We ran r²SCAN on a vacancy–hydrogen defect pair (v_Y–Hᵢ) in C-type yttrium oxide (charge state -2, at the Y site coordinated by 6 O at 2.25–2.33 Å) and found that its average Bader charge of 2 Y atoms 3.5 Å from the defect center is 2.21 e, its average Bader charge of 2 Y atoms 3.7 Å from the defect center is 2.20 e, its Bader charge on a single Y atom at 3.8 Å from the defect centre is 2.19 e, its Bader charge on a single O atom at 4.0 Å from the defect centre is -1.47 e and its average Bader charge of 2 Y atoms 4.0 Å from the defect center is 2.20 e.